Simulation summary

HSE06 ΔSCF on r²SCAN+rVV10 geometries run on α-cristobalite SiO2 (101) with a trimethylsiloxy grafting density of 2.4 nm⁻² and a surface OH density of 2.4 nm⁻², F atom (in F3Si; bonded to Si; one of 3 alike) of reacted SiF4 (split into CH3F3Si (with CH3 from the slab, with no bond to the surface) and F (on Si)), at a coverage of 0.61/nm² (remark: its lab check passed, but had no case like this; one of several forms of this termination; other products may be lower) finished: core-level F 1s binding energy (from the vacuum level of the adsorbate-free surface, calibrated to one measured line) = 692.23 eV
ωB97X-D3(BJ) run on gas-phase reaction Hf(CH3)2Cp2 + SiH3OH → Hf(OSiH3)(CH3)Cp2 + CH4, second reactant: a molecular model of a lone silanol, in its smallest model; surface modeled: silica finished: Hf-C distance (reacting bond in the first reactant) = 2.25 Å, Hf-C Mayer bond order (reacting bond in the first reactant) = 1.07, Hirshfeld charge on the Hf in the first reactant = 0.53 e, H-O distance (reacting bond in the second reactant) = 0.96 Å, H-O Mayer bond order (reacting bond in the second reactant) = 0.94
r²SCAN+rVV10 run on a-Ta2O5 (4.7 OH/nm²), reaction Si(nPr)(OMe)3 → Si(nPr)(OMe)2* + OMe* (Si(nPr)(OMe)3 = trimethoxy(propyl)silane), 1.27 nm² periodic slab model (remark: this method missed its lab check on barriers; one patch of a glass that a learned potential made; the slab has a lower form) finished: activation barrier (from the adsorbed state) = 0.81 eV, transition-state energy (relative to the separated reactants) = -0.81 eV
GGA-PBEsol run on Sn2RhCa (Cmcm), geometry optimized at the r²SCAN level, axis convention a < c < b finished: ballistic conductance per area (across the (001) plane) = 0.392 ×10¹⁵ S/m², ballistic conductance per area (across the (100) plane) = 0.463 ×10¹⁵ S/m², ballistic conductance per area (across the (010) plane) = 0.326 ×10¹⁵ S/m², ballistic conductance per area (across the (110) plane) = 0.453 ×10¹⁵ S/m², ballistic conductance per area (across the (101) plane) = 0.454 ×10¹⁵ S/m², ballistic conductance per area (across the (011) plane) = 0.394 ×10¹⁵ S/m²
r²SCAN run on amorphous phase of In-Ga-Zn-O with 4:1:1 cation stoichiometry, O atom (bonded to 2 In and 1 Ga; 2.77 Å from the defect) at an O vacancy holding two H (charge 0; as two H on metals; the missing O was bonded to 4 In; nearest metals In at 2.2 Å, In at 2.2 Å, In at 2.2 Å, In at 2.3 Å and In at 3.7 Å) (remark: such values missed their lab check; a learned potential made the glass; includes a lasting rearrangement of the glass) finished: quadrupole coupling C_Q of ¹⁷O = 6.19 MHz, field-gradient asymmetry η = 0.34
LC-ωPBE-D3(BJ)/SMD//B3LYP-D4 run on Si–Ge bond cleavage in Si(GeH3)F2-GeH3 (a cluster model of SiGe) by HF in aqueous solution, plus 3 explicit H2O, etchant conc. 1 M, proceeding associatively (remark: this method missed its lab check; ωB97M-V's barriers for Ge and SiGe are far above those from measured etch rates) finished: Gibbs energy barrier at 25 °C (largest rise from the reactants or any minimum reached first) = 80.9 kJ/mol, log10 of the Eyring rate per bond in s⁻¹ (25 °C, 1 mol/L of etchant) = -1.4
HSE run on wurtzite GaN (P63mc), W on Ga's site, net spin 0 μB at charge +3 and 1 μB at charge +2 (remark: such values missed their lab check) finished: relaxation energy (charge +3, from the geometry of charge +2) = 0.66 eV, Huang Rhys factor (charge +3, from the geometry of charge +2) = 12, effective phonon energy (charge +3, along the +3/+2 configuration coordinate) = 47 meV, relaxation energy (charge +2, from the geometry of charge +3) = 0.63 eV, Huang Rhys factor (charge +2, from the geometry of charge +3) = 12, effective phonon energy (charge +2, along the +3/+2 configuration coordinate) = 46 meV
r²SCAN+rVV10//rev-vdW-DF2 run on BH2 adsorbed on Mo(110) (remark: the same calculation in rev-vdW-DF2 missed its lab check) finished: formation energy (against BH3(g) and H2(g)) = -2.66 eV
r²SCAN run on AlN (P63mc), wurtzite, uniaxial tension along [0001], all other stress components relaxed finished: strain energy (at 1% tensile strain) = 1.1 meV/atom, strain energy (at 2.5% tensile strain) = 7.1 meV/atom, strain energy (at 5% tensile strain) = 28.8 meV/atom, strain energy (at 7.5% tensile strain) = 64.5 meV/atom, strain energy (at 10% tensile strain) = 112.9 meV/atom, strain energy (at 12.5% tensile strain) = 171.6 meV/atom
PBE0-D3(BJ) on r²SCAN+rVV10 geometries run on a-Si4O5N2, reaction Si-N + H2O → Si-OH + H-N of one molecule with one Si-N bond, one representative scissile bond of 1.76 Å making angles of 111° and 119° at N, first shells: 3 O and 1 N around the attacked Si, 3 Si around the leaving N (remark: a learned potential made the glass) finished: computed gap of the cell at Γ (before the molecule comes) = 5.80 eV, computed gap of the cell at Γ (with the molecule beside it, before it reacts) = 5.82 eV, computed gap of the cell at Γ (in the product) = 5.76 eV
rev-vdW-DF2//r²SCAN+rVV10 run on otherwise clean adatom-reconstructed Si(111)-2×2 surface, reaction Cl* + H* → HCl(g) (recombinative desorption) at an adatom and the nearest rest atom (Ge-Cl and Ge-H), 1.54 nm² simulation cell (remark: r2SCAN+rVV10 missed its lab check on barriers) finished: activation barrier = 1.69 eV, reverse barrier (from the adsorbed products) = 0.05 eV
r²SCAN run on bixbyite In2O3 (Ia-3), defect pair of a fluorine dopant on an oxygen site and the indium vacancy, defect charge -2, at the In position coordinated by 6 oxygen atoms at 2.18 Å finished: Bader charge of O (mean over 2 atoms 2.5 Å from the defect's centre) = -1.25 e, Bader charge of In (mean over 2 atoms 2.6 Å from the defect's centre) = 1.94 e, Bader charge of O (mean over 2 atoms 2.9 Å from the defect's centre) = -1.25 e, Bader charge of In (one atom 2.9 Å from the defect's centre) = 1.95 e, Bader charge of O (one atom 3.2 Å from the defect's centre) = -1.29 e, Bader charge of O (one atom 3.3 Å from the defect's centre) = -1.29 e
r²SCAN+rVV10 run on wurtzite GaN with Be on 12.5% of the cation sites and Si on 12.5% of the cation sites, stress-free, one quasi-random Ga36Be6Si6N48 cell finished: density = 5.580 g/cm³, effective polar phonon frequency (perpendicular to c) = 572 cm-1, effective polar phonon frequency (along c) = 538 cm-1
rev-vdW-DF2 run on parallel bilayer of HfSe2 on ZrSe2 midway between AbC AbC and AbC BcA stacking, site letters run upward, cations lowercase and anions uppercase, layers constrained to equal in-plane lattice constants (remark: not checked against measurements) finished: electrostatic potential step (vacuum above minus below) = 41.1 mV
HSE06+rVV10 on r²SCAN+rVV10 geometries run on Rh/1T-HfS2 monolayer with one upper-face S monovacancy (one Rh atom, no substrate) (remark: not checked against measurements) finished: barrier to pass through the sheet from where it lands (from above) = 1.36 eV, barrier to pass through the sheet from where it lands (from below) = 1.48 eV
r²SCAN run on As_In near the Al2O3/In-terminated InAs(001) interface, 6.8 Å into the InAs from interface 1, the upper cation-terminated (001) face of InAs against Al2O3, at a site bonded to 4 As (remark: one site in one model; one charge is only metastable; the same calculation in HSE06 missed its lab check) finished: transition level above valence band of InAs (+2/+1) = 0.24 eV, transition level above valence band of InAs (+1/0) = 0.31 eV